First-principles data

Calculations on H bound to the Co vacancy in cobalt disilicide (CoSi2) (space group No. 225) (H coordinated by 2 Si) with r2SCAN yield an energy quantum of the softest of the three localised hydrogen vibrations with the host held fixed of 56 meV, an intermediate ħω of the three localized H modes in a rigid host lattice of 117 meV and an energy of the highest of the three local vibrational modes of H in a frozen host lattice of 147 meV.